Formula, Symmetry, Case, Theory, Remark, Result
trigonal SrAl₂Si₂, "P-3m1, trigonal", -, GGA-PBEsol, -, density of states N(E) averaged over approximately E_F ± 0.2 eV 0.149 states/eV per atom
monoclinic ordered In₀.₅Ga₀.₅Sb(010) surface, "Cm, monoclinic", 8.6 Å film, LDA, doubtful, density of states N(E) averaged over approximately E_F ± 0.2 eV 0.338 states/eV per atom
rutile vanadium dioxide(100) surface, -, 11.3 Å film, GGA-PBEsol, -, density of states N(E) averaged over approximately E_F ± 0.2 eV 0.473 states/eV per atom; spin polarization P close to the Fermi level 80.84 %; max. atomic spin moment m_s 1.262 Bohr magnetons
orthorhombic Sr₄PdPb(100) surface, "Pmn2₁, orthorhombic", 10.7 Å film, GGA-PBE, -, density of states N(E) averaged over approximately E_F ± 0.2 eV 0.663 states/eV per atom
orthorhombic ordered W₀.₅Mo₀.₅Si₂(010) surface, "Cmmm, orthorhombic", 7.8 Å film, RPBE, -, density of states N(E) averaged over approximately E_F ± 0.2 eV 0.454 states/eV per atom
tetragonal BaFe2As2, I4/mmm, "(100) surface, 7.8 Å film", GGA-PBEsol, -, density of states N(E) averaged over approximately E_F ± 0.2 eV 0.776 states/eV per atom; spin polarization P close to the Fermi level -40.33 %; max. atomic spin moment m_s 1.761 Bohr magnetons
monoclinic Ni₃Al₄, "C2/m, monoclinic", -, RPBE, -, density of states N(E) averaged over approximately E_F ± 0.2 eV 0.498 states/eV per atom
osbornite (titanium nitride), -, -, GGA-PBEsol, -, density of states N(E) averaged over approximately E_F ± 0.2 eV 0.420 states/eV per atom; mean Fermi velocity ⟨v_F⟩ 7.107 10⁵ m/s
orthorhombic AuCuSn₈(010) surface, "C222, orthorhombic", 17.7 Å film, GGA-PBE, doubtful, density of states N(E) averaged over approximately E_F ± 0.2 eV 0.517 states/eV per atom
cubic ordered Mg₀.₇₅Cd₀.₂₅(111) surface, "Pm-3m, cubic", 5.0 Å film, LDA, doubtful, density of states N(E) averaged over approximately E_F ± 0.2 eV 0.405 states/eV per atom
trigonal TiPd₂Te₄Se₂, "P3m1, trigonal", "nanosheet, 1 layer", GGA-PBE, -, density of states N(E) averaged over approximately E_F ± 0.2 eV 0.515 states/eV per atom
vacancy-ordered double perovskite Cs2WCl6, Fm-3m, "(111) surface, 6.1 Å film", GGA-PBEsol, "doubtful: the average over energy may be far from the value at the Fermi level itself, and can even change the other way", density of states N(E) averaged over approximately E_F ± 0.2 eV 1.548 states/eV per atom
monoclinic ordered Hf₀.₈Ti₀.₂C(100) surface, "C2/m, monoclinic", 9.3 Å film, GGA-PBEsol, -, density of states N(E) averaged over approximately E_F ± 0.2 eV 0.500 states/eV per atom
CuNi₃, -, "(111) thin film, about 8 Å thick", AM05, -, density of states N(E) averaged over approximately E_F ± 0.2 eV 1.425 states/eV per atom; spin polarization P close to the Fermi level -72.73 %; max. atomic spin moment m_s 0.570 Bohr magnetons
1T-platinum diselenide, -, -, GGA-PBE, -, density of states N(E) averaged over approximately E_F ± 0.2 eV 0.233 states/eV per atom
tantalum, -, "(111) thin film, about 10 Å thick, with Au for the outermost Ta", GGA-PBEsol, -, density of states N(E) averaged over approximately E_F ± 0.2 eV 1.166 states/eV per atom
RuAl2, -, "(10-10) film, about 15 Å thick ({211} on the underlying cubic axes)", GGA-PBEsol, doubtful, density of states N(E) averaged over approximately E_F ± 0.2 eV 0.585 states/eV per atom
monoclinic Li₂ScAg₂(110) surface, "C2/m, monoclinic", 3.5 Å film, GGA-PBEsol, -, density of states N(E) averaged over approximately E_F ± 0.2 eV 0.776 states/eV per atom
trigonal Ta₂VC₃(10-10) surface, "P-3m1, trigonal", 8.1 Å film, GGA-PBE, -, density of states N(E) averaged over approximately E_F ± 0.2 eV 0.430 states/eV per atom
orthorhombic TiMoCo, "Ima2, orthorhombic", -, LDA, -, density of states N(E) averaged over approximately E_F ± 0.2 eV 1.041 states/eV per atom
rhombohedral TaSiC₂(11-20) surface, "R3m, rhombohedral", 4.8 Å film, r²SCAN, -, density of states N(E) averaged over approximately E_F ± 0.2 eV 0.243 states/eV per atom
hexagonal ScRuGe(10-10) surface, "P-62m, hexagonal", 11.9 Å film, GGA-PBEsol, -, density of states N(E) averaged over approximately E_F ± 0.2 eV 0.581 states/eV per atom
CaF2-type cobalt disilicide, -, -, GGA-PBEsol, -, density of states N(E) averaged over approximately E_F ± 0.2 eV 0.346 states/eV per atom; mean Fermi velocity ⟨v_F⟩ 7.450 10⁵ m/s
tetragonal HfTa₂O₆(100) surface, "I4/mmm, tetragonal", 3.5 Å film, GGA-PBEsol, -, density of states N(E) averaged over approximately E_F ± 0.2 eV 0.191 states/eV per atom